Calculations on Y2AuCuGe2 in P3m1, #156 with DFT-HSE06 yield a calculated band-gap energy of 0.00 eV.
Calculations on ZrWN2 in P-6m2 with DFT-HSE06 yield a calculated band-gap energy of 0.00 eV.